Calculated properties

Q: What does r2SCAN meta-GGA give for CaIn5Al [No. 123]?
A: The lightness in the CIE L*a*b* color space is 88, the CIELAB a* (+ red, − green) is 3, the CIE b* is 2 and the chroma (C*_ab) is 4.

Task: estimate the r²SCAN+rVV10 result for Sc2I2Br [No. 12].
Answer: VB1–VB2 splitting 0.15 eV